crystal & system & theory & remark & result \\
\hline
bare W(110) & bis(cyclopentadienyl)dihydridomolybdenum adsorbed on a full inhibitor layer of (dimethylamino)trimethylsilane (bound by SiMe3(NMe2) → SiC5H14N* + ½ H2; 2.0 per nm²), less one molecule per cell,, 1.48 nm² cell, gas at 10 Pa & transition-state theory on rev-vdW-DF2//r2SCAN+rVV10 & not checked against measurements; with estimated vibrations & base-10 logarithm of the equilibrium fractional coverage of the intact adsorbate at 250 °C, without reactions 0.0 \\
bare Ru(0001) & bis(ethylcyclopentadienyl)ruthenium adsorbed on a full inhibitor layer of isopropanol (bound by iPrOH → C3H7O* + ½ H2; 3.8 per nm²), 1.57 nm² cell, gas at 10 Pa & transition-state theory on optB88-vdW//r2SCAN+rVV10 & not checked against measurements; with estimated vibrations & base-10 logarithm of the equilibrium fractional coverage of the intact adsorbate at 250 °C, without reactions -7.5 \\
amorphous Al2O3 with 7.2 OH per nm² & MoCl5 adsorbed on a full inhibitor layer of trichloro(propyl)silane (bound by Si(nPr)Cl3 + H* → SiC3H7Cl2* + HCl; 2.7 per nm²), 1.11 nm² cell, gas at 10 Pa & transition-state theory on rev-vdW-DF2//r2SCAN+rVV10 & not checked against measurements; one patch of a glass that a learned potential made; the slab has a lower form; with estimated vibrations & base-10 logarithm of the equilibrium fractional coverage of the intact adsorbate at 400 °C, without reactions -8.2 \\
methylated amorphous SiO$_{2}$ with 2.8 Si-CH$_{3}$/nm² and 1.4 OH/nm² (model of SiOCH) & Ge2H6 adsorbed, 1.45 nm² slab cell, gas phase at 10 Pa & transition-state theory on HSE06-D3(BJ)//r2SCAN+rVV10 & not checked against measurements; one patch of a glass that a learned potential made; the slab may have a lower form & base-10 logarithm of the equilibrium fractional coverage of the intact adsorbate at 250 °C, without reactions -6.8 \\
β-Si3N4(0001) with 6.0 OH and 6.0 NH per nm² & tricarbonyl(trimethylenemethane)ruthenium adsorbed on a full inhibitor layer of bis(dimethylamino)dimethylsilane (bound by SiMe2(NMe2)2 + H* → SiC4H12N* + C2H7N; 2.0 per nm²), less one molecule per cell,, 1.50 nm² cell, gas at 10 Pa & transition-state theory on optB88-vdW//r2SCAN+rVV10 & not checked against measurements; the slab has a lower form; with estimated vibrations & base-10 logarithm of the equilibrium fractional coverage of the intact adsorbate at 250 °C, without reactions -5.6 \\
TiN(100) (clean surface) & tricarbonyl(2,3-dimethylbutadiene)ruthenium adsorbed on a full inhibitor layer of pyridine (bound by pyridine → C5H4N* + ½ H2; 4.5 per nm²), 1.78 nm² slab cell, gas phase at 10 Pa & transition-state theory on rev-vdW-DF2//r2SCAN+rVV10 & not checked against measurements; its electronic state is in doubt; with estimated vibrations & base-10 logarithm of the equilibrium fractional coverage of the intact adsorbate at 250 °C, without reactions -11.2 \\
bare Mo(110) & tetrakis(dimethylamido)hafnium adsorbed on a full inhibitor layer of butylphosphonic acid (bound by BuPO3H2 → PC4H10O3* + ½ H2; 5.9 per nm²), 1.54 nm² cell, gas at 10 Pa & transition-state theory on optB88-vdW//r2SCAN+rVV10 & not checked against measurements; with estimated vibrations & base-10 logarithm of the equilibrium fractional coverage of the intact adsorbate at 250 °C, without reactions -9.0 \\
clean Cu(111) & H2O adsorbed on a full inhibitor layer of 3-hexyne (bound by hexyne → C6H9* + ½ H2; 2.7 per nm²), 1.48 nm² slab cell, gas phase at 10 Pa & transition-state theory on r2SCAN+rVV10 & this method missed its lab check on layers' densities and losses & base-10 logarithm of the equilibrium fractional coverage of the intact adsorbate at 250 °C, without reactions -6.9 \\